First-principles data

Q: What does r2SCAN+rVV10 give for K2(NO3)(N3) (Pca21)?
A: The total magnetic moment per atom is 0.0 μB per atom.

Q: What does r2SCAN+U give for Lu2Bi2Ti3O12 (#14)?
A: The total magnetic moment per atom is 0.0 μB per atom.

Task: estimate the DFT (r2SCAN) result for TaBP2O9 (#13).
Answer: total magnetic moment per atom 0.0 μB per atom

Q: What does HSE06+D3 give for GeSi2 (#148)?
A: The total magnetic moment per atom is 0.0 μB per atom.

Task: estimate the DFT (r2SCAN) result for Ca2La3Nb3O14 (#1).
Answer: total magnetic moment per atom 0.0 μB per atom

Task: estimate the DFT (r2SCAN) result for Cu3AgP8 (#7).
Answer: total magnetic moment per atom 0.0 μB per atom

Q: What does DFT (r2SCAN) give for ScTiN2 (#123)?
A: The total magnetic moment per atom is 0.0 μB per atom.

Q: What does r2SCANh give for Cs2Hf3Ge3TeO16 (#8)?
A: The total magnetic moment per atom is 0.0 μB per atom.